rhombohedral Li₂TlAsBr₆ (R3̄, no. 148), in the Li₂TlSbBr₆ lattice / r²SCAN / computed E_gap: 2.81 eV
monoclinic Y₂Ag₂SeS₃ (Cm, no. 8) / HSE06 / computed E_gap: 2.91 eV
monoclinic yttrium scandium indium nitride (YScIn₂N₄) (P2/m, no. 10), -1.2% (001) biaxial strain / PBEsol / computed E_gap: 1.76 eV
triclinic SiSe (P1̄, no. 2) / HSE06+D3(BJ) (remark: doubtful) / computed E_gap: 0.34 eV
tetragonal MgAg₂SiSe₄ (I4̄2m, no. 121) / HSE06 / computed E_gap: 1.78 eV
tetragonal magnesium mercury zinc selenide (MgHgZn₂Se₄) (P4̄m2, no. 115), -1.5% (001) biaxial strain / PBEsol+D3(BJ) / computed E_gap: 0.78 eV
tetragonal GeSe₂ (P4₁2₁2, no. 92) / r²SCAN50+SOC / computed E_gap: 4.30 eV; vs experiment: GeSe2 (amorphous): optical gap = 2.25 eV
monoclinic barium tin iodide (Ba₂SnI₆) (C2/m, no. 12) / DD-r²SCANH / computed E_gap: 3.58 eV
orthorhombic intermetallic Nb₂ZnGa₅ (Cmmm, no. 65) / HSE06 / computed E_gap: 0.00 eV
hexagonal intermetallic Ag₅Pd (P6̄2m, no. 189), in the Ag₅In lattice / WC / computed E_gap: 0.00 eV
hexagonal SiSn (P6̄m2, no. 187), +1% (0001) biaxial strain / HSE06 / computed E_gap: 0.54 eV
trigonal lead mercury zinc telluride (PbHg₂ZnTe₄) (P3m1, no. 156) / r²SCAN / computed E_gap: 0.41 eV
tetragonal intermetallic Cu₈Al (I4/mmm, no. 139) / HSE06 / computed E_gap: 0.00 eV
rhombohedral LiLuC₂O₆ (R3̄, no. 148), uniaxial ε_[0001] = +2.4%, ε⊥ = 0 / PBEsol / computed E_gap: 4.47 eV
tetragonal copper thallium aluminum sulfide (Cu₂TlAlS₄) (I4̄, no. 82) / r²SCAN+SOC / computed E_gap: 0.38 eV
orthorhombic vanadium chromium boride (VCr₃B₂) (Fmm2, no. 42), uniaxial ε_[001] = +1.6%, ε⊥ = 0 / vdW-DF3-opt2 / computed E_gap: 0.00 eV
LaAuS2 (Pnnm) / TPSSh / computed E_gap: 2.29 eV
orthorhombic Ti₄Bi₂Sb₅As (Amm2, no. 38), -1.2% (010) biaxial strain / HSE06 / computed E_gap: 0.00 eV
LiAgP2 (C2/m) / sX-LDA / computed E_gap: 0.25 eV
trigonal titanium vanadium tantalum sulfide (TiVTaS₆) (P3m1, no. 156), in the TiSnTaS₆ lattice / rVV10+SOC / computed E_gap: 0.00 eV
hexagonal AuGaSSe (P6₃mc, no. 186) / sX-LDA / computed E_gap: 0.00 eV
rhombohedral lithium scandium lead oxide (LiScPb₂O₆) (R3, no. 146) / DD-RSH-CAM+SOC / computed E_gap: 2.87 eV
InGa3Te3S (P3m1), +2% biaxial strain in the (0001) plane / HSE06+D3 / computed E_gap: 0.97 eV
rhombohedral In₂Al₂P₃Sb (R3m, no. 160), -1% (112̄0) biaxial strain / rMGGAC (remark: doubtful: the run may have ended in a false, metastable or unconverged electronic or spin state) / computed E_gap: 1.28 eV